Calculated properties

LDA on r2SCAN+rVV10 geometries predicts that an unsupported (111) nanosheet comprising 5 cationic layers of orthorhombic Pca21-HfO2 (c-axis polarization, 3 H2O added to each side of the slab, in-plane cell area 45 Å²) (remark: the same calculation in r2SCAN+rVV10 missed its lab check; includes the effect of the field from its faces' net charge) has a reaction energy per H2O taken up by the bare film (negative if exothermic) of -1.725 eV.
PBEsol on r2SCAN+rVV10 geometries predicts that an unsupported (001) nanosheet comprising 4 cationic layers of orthorhombic Pca21-ZrO2 (polar along c, 2 O removed from each face per 27 Å² cell and 2 F added per O removed, polarity labels refer to the as-cut slab) (remark: not checked against measurements; the film left that phase as it relaxed, and what it became depends on the search; rough, as the bare film leaves this phase) has a reaction energy relative to the bare film per O replaced by 2 F, consuming HF and releasing H2O (negative if favorable) of -2.311 eV.